Simulation summary

| Compound | Functional | Remark | Forward barrier height from the neighbouring reactant-side minimum to the transition state [eV] | Reverse barrier from the local minimum just after the transition state [eV] |
|---|---|---|---|---|
| conversion of adsorbed CH<sub>2</sub>CHCHCH<sub>2</sub>O and adsorbed oxygen into adsorbed CH<sub>2</sub>CHCHCHO and adsorbed OH on Rh(211) | non-spin-polarized r²SCAN+rVV10//rev-vdW-DF2 in VASP | the same calculation in rev-vdW-DF2 missed its lab check; these minima needn't be the lowest | 0.813 | 1.118 |